First-principles data

BEEF-vdW on rescaled rev-vdW-DF2 geometries gives a single Mo-for-Si substitution in the terminating Si plane of PtSi(011) (axes b < a < c, Mo relaxes off the site) (remark: the same calculation in rev-vdW-DF2 missed its lab check on pure metals) a substitution energy (Mo taken from solid Mo, Si returned to solid Si) of 2.64 eV and a segregation energy (from the like site 5.1 Å deep, negative if this site is favored) of -0.42 eV.

rev-vdW-DF2 predicts that P-substituted Ru(101̄0) (one host atom replaced in the top layer) (remark: this method missed its lab check on pure metals) has a substitution energy (P taken from gaseous PH3 minus 3/2 H2, Ru returned to solid Ru) of -2.31 eV and a segregation energy (from the like site 4.6 Å deep, negative if this site is favored) of -2.61 eV.

BEEF-vdW on rescaled rev-vdW-DF2 geometries predicts that Ga in place of one Si atom in the top plane of the Si-terminated hexagonal MoSi2(10-11) surface (remark: the same calculation in rev-vdW-DF2 missed its lab check on pure metals) has a substitution energy (Ga taken from gaseous GaH3 minus 3/2 H2, Si returned to solid Si) of -1.39 eV and a segregation energy (from the like site 4.5 Å deep, negative if this site is favored) of -0.63 eV.

RPBE on rescaled rev-vdW-DF2 geometries predicts that Br in place of one Sc atom 2.6 Å below the Sc-terminated ScSi(010) surface (axes c < a < b, Br relaxes off the site) (remark: the same calculation in rev-vdW-DF2 missed its lab check on pure metals; run without spin, though it may be magnetic) has a substitution energy (Br taken from gaseous HBr minus ½ H2, Sc returned to solid Sc) of 4.11 eV.

BEEF-vdW on rescaled rev-vdW-DF2 geometries gives substitutional Ta at a site 2.2 Å below the Ti(0001) surface (remark: the same calculation in rev-vdW-DF2 missed its lab check on pure metals; magnetic, but relaxed without spin) a substitution energy (Ta taken from solid Ta, Ti returned to solid Ti) of 0.30 eV.

BEEF-vdW on rescaled rev-vdW-DF2 geometries predicts that substitutional Si at a lattice site 0.7 Å below the stepped Mo(321) surface (remark: the same calculation in rev-vdW-DF2 missed its lab check on pure metals) has a substitution energy (Si taken from solid Si, Mo returned to solid Mo) of -1.45 eV and a segregation energy (from the like site 4.0 Å deep, negative if this site is favored) of -1.08 eV.

rev-vdW-DF2 predicts that one Nb atom filling a single Ni vacancy 0.7 Å beneath the Si-terminated (111) facet of NiSi₂ (remark: this method missed its lab check on pure metals) has a substitution energy (Nb taken from solid Nb, Ni returned to ferromagnetic solid Ni) of 1.50 eV.

rev-vdW-DF2 gives substitutional Cu at a site 3.9 Å below the Pd(100) surface (remark: this method missed its lab check on pure metals) a substitution energy (Cu taken from solid Cu, Pd returned to solid Pd) of -0.26 eV.

r2SCAN+rVV10 on rescaled rev-vdW-DF2 geometries gives substitutional B at a site 2.2 Å below the Nb(110) surface (remark: the same calculation in rev-vdW-DF2 missed its lab check on pure metals) a substitution energy (B taken from gaseous BH3 minus 3/2 H2, Nb returned to solid Nb) of -0.07 eV and a segregation energy (from the like site 4.6 Å deep, negative if this site is favored) of -0.26 eV.

BEEF-vdW on rescaled rev-vdW-DF2 geometries predicts that one oxygen atom incorporated on the scandium sublattice of Al₃Sc at 0.2 Å below the Al/Sc-terminated (111) face (O relaxes off the site) (remark: the same calculation in rev-vdW-DF2 missed its lab check on pure metals; metastable, as a structure with a displaced host atom lies lower) has a substitution energy (O taken from gaseous H2O minus H2, Sc returned to solid Sc) of 0.60 eV and a segregation energy (from the like site 4.9 Å deep, negative if this site is favored) of -1.32 eV.

r2SCAN+rVV10 on rescaled rev-vdW-DF2 geometries predicts that Ga-substituted Cu(110) (one host atom replaced in the top layer) (remark: the same calculation in rev-vdW-DF2 missed its lab check on pure metals) has a substitution energy (Ga taken from gaseous GaH3 minus 3/2 H2, Cu returned to solid Cu) of -2.44 eV and a segregation energy (from the like site 3.7 Å deep, negative if this site is favored) of -0.49 eV.

BEEF-vdW on rescaled rev-vdW-DF2 geometries predicts that one arsenic atom incorporated on the rhodium sublattice of RhAl at 0.2 Å below the Al/Rh-terminated (110) face (As relaxes off the site) (remark: the same calculation in rev-vdW-DF2 missed its lab check on pure metals) has a substitution energy (As taken from gaseous AsH3 minus 3/2 H2, Rh returned to solid Rh) of 0.76 eV and a segregation energy (from the like site 4.3 Å deep, negative if this site is favored) of -2.42 eV.

RPBE on r2SCAN geometries gives substitutional Ag on the W site in amorphous W₂C (mean over sites) (remark: not checked against measurements; a learned potential made the glass) a substitution energy (against bulk Ag and bulk W) of 1.74 eV.

RPBE on rescaled rev-vdW-DF2 geometries predicts that O in place of one Al atom 2.1 Å below the Al/Ru-terminated RuAl(110) surface (O relaxes off the site) (remark: the same calculation in rev-vdW-DF2 missed its lab check on pure metals) has a substitution energy (O taken from gaseous H2O minus H2, Al returned to solid Al) of 4.88 eV and a segregation energy (from the like site 4.2 Å deep, negative if this site is favored) of -0.09 eV.

RPBE on rescaled rev-vdW-DF2 geometries predicts that Ti in place of one N atom 4.8 Å below the N-terminated ε-TaN(10-11) surface (Ti relaxes off the site) (remark: the same calculation in rev-vdW-DF2 missed its lab check on pure metals; metastable, as a structure with a displaced host atom lies over 1 eV lower) has a substitution energy (Ti taken from solid Ti, N returned to gaseous NH3 minus 3/2 H2) of 7.82 eV.

BEEF-vdW on rescaled rev-vdW-DF2 geometries gives one Br atom filling a single Ta vacancy 4.0 Å beneath the Al-terminated (110) facet of Al₃Ta (Br relaxes off the site) (remark: the same calculation in rev-vdW-DF2 missed its lab check on pure metals) a substitution energy (Br taken from gaseous HBr minus ½ H2, Ta returned to solid Ta) of 3.60 eV.